TiNbNi₈Ga₂ (space group P-1)
functional: BEEF-vdW
energy of mixing from TiNi4Ga and NbNi4Ga in the C2/m structure: -0.135 meV/atom